Computed values

We ran r2SCAN on Mg2CdSe3 (Cmc21) and found that its ΔEf is -1.2 eV atom⁻¹.
We ran HSE06 on zinc-blende beryllium polonide and found that its computed smallest valence-to-conduction band separation at the same k-point is 2.46 eV and its computed electronic band gap Eg with SOC included is 1.40 eV.